Crystal	Case	Theory	Remark	Total spin moment per cell [Bohr magnetons]	Largest atomic spin magnetic moment [Bohr magnetons]
HfNI	neutral hafnium vacancy defect in a sheet, supercell of 24 atoms at an in-plane biaxial strain of -2%	revPBE	doubtful: the moment doesn't fit the electron count, so bands are partly filled on this k-mesh	1.639	0.405